First-principles data

compound	symmetry	system	method	calculated bandgap energy [eV]	lab value
ordered InTe₀.₅Se₀.₅	-	isolated sheet, two stacked monolayers, same orientation, selenium over hollow sites	r²SCAN	1.19	-
Al2TeSe	-	sheet, two layers, parallel, Se over Te	HSE06@PBE	1.98	-
trigonal GaB₂N₃	P3m1	-	GGA-PBEsol	2.53	-
trigonal ordered Mg₀.₅Zn₀.₅SiN₂	P3m1	periodic 1/1 multilayer	GW (G0W0@PBE)	2.05	-
BiScO3	R3c	-	r²SCAN	3.54	-
orthorhombic ordered In₀.₅Al₀.₅As₀.₅P₀.₅	Pmm2	-	HSE06@PBE	1.78	-
rhombohedral Bi₂ScFeO₆	R3	periodic 1/1 multilayer	HSE06	3.32	-
WS₂	-	isolated sheet, bilayer, 180° twist, S above a hollow site	PBE+D3(BJ)	1.43	-
MoTe₂	-	isolated sheet, two monolayers in the same orientation, tellurium above molybdenum	rev-vdW-DF2	1.02	-
FeCoPt	I4mm	-	GGA-PBEsol	0.00	-
orthorhombic ordered Ta₀.₅Nb₀.₅N	Pmm2	-	GGA-PBE	0.00	-
calcite-type GaBO₃	R-3c	-	GW (G0W0@PBE)	6.57	-
defect chalcopyrite HgAl₂S₄	-	-	GGA-PBEsol	2.16	-
tetragonal ordered CsSnI₀.₅Br₀.₅Cl₂	P4/mmm	periodic 1/1 multilayer	GW (G0W0@PBEsol)	1.28	-
rhombohedral Al₂LaYO₆	R-3	periodic 2/2 multilayer	HSE06@PBE	6.86	-
trigonal PdCuSnBi	P3m1	-	r²SCAN+rVV10	0.00	-
hexagonal ordered Hg₀.₅Zn₀.₅Se	P6₃mc	-	B3LYP	0.93	-
PbBr2	-	sheet	LDA	2.63	-
Mg2CdZnS4	C2/m	-	HSE06	2.32	-
trigonal RuOs	P-3m1	periodic 2/2 multilayer	PW91	0.00	-
hexagonal VSiC₂	P6₃mc	-	revPBE	0.00	-
bcc Fe	-	-	revPBE	0.00	band gap = 0 eV (a metal, no gap)
monoclinic Mn₂Fe₂Pt₂CoNi	Pm	periodic 1/1 multilayer	GGA-PBEsol	0.00	-
triclinic ordered In₀.₅Al₀.₂₅Ga₀.₂₅P₀.₅As₀.₅	P1	periodic 2/2 multilayer	HSE03	0.99	-
WSe₂	-	isolated sheet, double layer, interlayer rotation 180°, Se–Se eclipsed across the interface	GGA-PBE	1.50	-
LaY2AlO6	R3	-	mBJ	4.87	-
ordered GaSe₀.₅S₀.₅	-	isolated sheet, 180°-twisted bilayer, S-on-Se stacking	HSE06@PBE	2.66	-
Ba2TaSnO6	P4/mmm	2 + 2 superlattice	HSE03	0.00	-
monoclinic ZrSnSe₄	P2/m	-	LDA	0.00	-
In2Te3	-	sheet, two layers, parallel, Te over a deeper Te	rVV10	0.00	-
Ge₂P₂Te	-	isolated sheet	LDA	0.00	-
monoclinic ordered Mg₀.₂₅Zn₀.₂₅Cd₀.₅Se	Pm	periodic 1/1 multilayer	PBE+D3	1.00	-